Simulation summary

HSE06 gives AgCl6CuTl2(100) (I4/mmm) (slab thickness = 6.9 Å) (remark: doubtful: this k-mesh is coarse for a metal) a CBM depth below vacuum of 6.12 eV. HSE06 gives neutral V_Si (site 3 of 3) in GeSi3Ti4 (P2/m) (relative to the pure elements, supercell of 32 atoms) (remark: doubtful: it includes the strain energy of another functional's geometry) an E_form of 2.30 eV. HISS predicts that Al_Zn (site 3 of 3) in Ca2Ga3SiZn4 (P-4m2) (1-in-12 replacement) has a mean density of states in a window of roughly ±0.4 eV centred on E_F of 0.243 states/eV per atom. HSE06 gives Al_Zn (site 2 of 4) in SeTe3Zn4 (P3m1) (dopant: Al, 2.78%) a computed width of the largest electronic gap close to E_F of 1.384 eV and a computed energy separation between the highest filled and lowest empty states of 0.000 eV. HSE06 gives Zn substituting for Ni (site 2 of 2) in TiNi4Al5 (P4/mmm) (1 in 16) (remark: doubtful: it includes the strain energy of another functional's geometry) a ΔE_sub of 1.52 eV. HISS predicts that Ge2O8TiZr (Cmm2) has a computed band gap of 4.47 eV. r²SCAN gives Ti3IrO (Cmcm) a cell length a of 2.991 Å, a b-axis length of 10.84 Å and a c lattice constant of 8.278 Å. HSE06 gives neutral V_Cd in CdHg3Te4 (I-42m) (relative to the pure elements, supercell of 32 atoms) (remark: doubtful: it includes the strain energy of another functional's geometry) an E_form of 2.89 eV. HSE06 predicts that Pt2Sc4Zn (R-3m) has a mean density of states in a window of roughly ±0.4 eV centred on E_F of 0.523 states/eV per atom. optB88-vdW predicts that Br substituting for S (site 7 of 8) in HfNbSn2S8 (P3m1) (1 in 24) (remark: doubtful: the cells may differ in a second way, such as a distortion that only some of them made, so their differences needn't come from the stated change) has a mean density of states in a window of roughly ±0.4 eV centred on E_F of 0.306 states/eV per atom. HSE06 predicts that a (010) thin film of C6Hf5Ta (≈15-Å-thick layer, film plane {110} in the underlying cubic frame, outermost C exchanged for Ge) has a mean density of states in a window of roughly ±0.2 eV centred on E_F of 0.243 states/eV per atom. HSE06 gives CoPPd(100) (P4/nmm) (slab thickness = 5.3 Å) a mean density of states in a window of roughly ±0.2 eV centred on E_F of 0.294 states/eV per atom. vdW-DF2 predicts that neutral V_Cu in AuCuIn4 (P4/mmm) (relative to the pure elements, supercell of 24 atoms) (remark: doubtful: it includes the strain energy of another functional's geometry) has an E_form of -0.23 eV. PBEsol predicts that a (010) thin film of Cr2V3W3 (~8 Å thick ({110} of the parent tetragonal lattice)) has a cell length a of 4.216 Å, a b-axis length of 12.04 Å, an average nearest-neighbor distance ⟨d_NN⟩ of 2.497 Å and a separation of the outermost nuclei along the surface normal of 6.395 Å. r²SCAN gives Cd2Gd3Pd3Sn (Amm2) (remark: doubtful: it includes the strain energy of another functional's geometry) a mixing enthalpy with respect to P-62m GdPdSn and P-62m GdPdCd of 7.563 meV/atom. PBEsol predicts that the (100) surface of SrZn2Ge2 (P4/nmm) (8.7 Å film) has a WF of 3.81 eV. optB88-vdW predicts that neutral V_Pt (7-fold site) in Ca2PdPt8Sr (C2/m) (calculated in a cell of 36 atoms) has a mean density of states in a window of roughly ±0.4 eV centred on E_F of 0.616 states/eV per atom. N12-SX gives CuInS2(11-20) (R3m) (slab thickness = 5.8 Å) an ionization potential of 5.22 eV. Measurements on CuInS2 (I-42d) find an ionisation energy of 5.05 eV. r²SCAN gives Pd_Cu (site 2 of 2) in Cu2GeTe4Zn (I-4) (1-in-8 replacement) a cell length a of 6.024 Å, a c lattice constant of 12.04 Å, an average distance from the impurity site to the 4 nearest atoms of 2.618 Å and a volume change per atom of 0.373 %. HSE06 predicts that a (11-20) thin film of FrLuSe2 (film thickness ~8 Å, plane indexed on the ordered lattice, Tl replacing the outermost Fr atoms) has a computed direct band gap of 2.255 eV. PBEsol gives Rb2SnBrCl5 (I4mm) (remark: doubtful) a hole effective mass (harmonic mean over directions) of 1.232 m₀. PBEsol predicts that TaCuZn2 (P4mm) has a mean density of states in a window of roughly ±0.2 eV centred on E_F of 0.394 states/eV per atom, an average Fermi velocity of 6.500 10⁵ m/s, a VRH shear modulus G of 64.86 GPa, a Hill Young's modulus E_H of 169.3 GPa, a c11 of 230.3 GPa and a c12 of 104.5 GPa. PBEsol predicts that IrMg2Nb(110) (F-43m) (slab thickness = 13.5 Å) has a WF of 3.92 eV. PET-OMat-S (machine-learned potential) gives Ni2Si2TaTi (Amm2) (remark: without LO-TO splitting) a top zone-centre optical mode of 402 1/cm. PET-OMat-S (machine-learned potential) gives neutral V_Mg (site 2 of 3) in BiMg5Y6 (Immm) (relative to the pure elements, supercell of 24 atoms) an E_form of 1.52 eV. DD-RSH-CAM predicts that BaO9Si4 (P-6c2) has a computed width of the largest electronic gap close to E_F of 8.571 eV and a computed energy separation between the highest filled and lowest empty states of 8.571 eV. r²SCAN gives neutral Co_i in CaCoF5 (C2/c) (relative to the pure elements, supercell of 28 atoms) (remark: not the ground state; doubtful) an E_form of -1.82 eV. r2SCAN+SOC gives Ba3Mg2 (P4/mmm) a ΔH_f of -0.04 eV/atom. r²SCAN predicts that I substituting for S in a sheet of InBiS (1 in 12) (remark: doubtful: a missing or small moment may come from starting with too little spin, or none) has a ΔE_sub of 1.24 eV. r²SCAN gives YPd5Al (P4/mmm) a mean density of states in a window of roughly ±0.4 eV centred on E_F of 0.339 states/eV per atom. r2SCAN+SOC gives BaGa6Mg2(100) (Immm) (slab thickness = 6.5 Å) a WF of 3.72 eV. HSE06 predicts that the (10-11) surface of SrTiO3 (R-3) (4.4 Å film) has a surface energy per unit area of 0.60 J/m².